Compound & Space group & System & Method & Remark & Result \\
\hline
ZnMg2Te3(010) surface & Cc, No. 9 & 13.4-Å-thick slab & HSEsol & - & electron affinity 3.29 eV \\
PbMgSSe & P-6m2, No. 187 & - & PBEsol & - & elastic constant C13 40.62 GPa; elastic constant C33 134.9 GPa; elastic constant C44 26.69 GPa; Poisson's ratio (Hill average) 0.313; longitudinal speed of sound in a polycrystal 3.939 km/s; transverse speed of sound in a polycrystal 2.055 km/s \\
CuAu2Te4 & C2/m & (110) surface, 7.9 Å film & PBEsol & - & work function 4.91 eV \\
MoYN3 & Cmcm, No. 63 & - & PBEsol & - & energy of formation -1.00 eV per atom \\
Ta2Co3Sn & - & (10-10) film, about 13 Å thick (on the ordered crystal's own axes), with Ni for the outermost Co & HSE06 & - & work function 4.51 eV \\
IrRuMgGe(110) surface & F-43m, No. 216 & 8.5-Å-thick slab & LDA & - & density of states within about 0.2 eV of the Fermi level 0.769 states/eV per atom \\
FeMn3Hf2 & R-3m, No. 166 & Mn_Fe⁰ center, 24-atom supercell & PBEsol+DMFT & - & largest lasting moment of a d shell in the paramagnet 1.137 μB; largest instantaneous moment of a d shell 2.333 μB \\
BaPtIn3 & P4/nmm & neutral In interstitial, 30-atom cell, from the pure elements & r2SCAN+SOC & doubtful: it includes the strain energy of another functional's geometry & defect formation energy 1.11 eV \\